- Na2MgZnP2 in Ibam, #72, start: r²SCAN: derived from G0W0 from r2SCAN calculated mismatch between the G0W0 gap and 2.3 eV 0.24 eV